compound; symmetry; system; functional; calculated band gap [eV]; experiment
rhombohedral S3 Se3 Sn2 Zr1; #146; -; r²SCAN+D3(BJ); 0.7; -
trigonal ordered CdSe0.5Te0.5; #156; +2% biaxial strain parallel to (11-20); DFT (r2SCAN); 0.4; -
hexagonal Pb1 Te1; #194; uniaxial [0001] strain of +2%, laterally clamped; PBEsol0; 1.1; unstrained Pb1 Te1 (phase not stated): band gap 0.3 eV (300 K, direct, at L point)
trigonal ordered CdS0.5Se0.5; #156; -; DFT (LDA); 0.5; -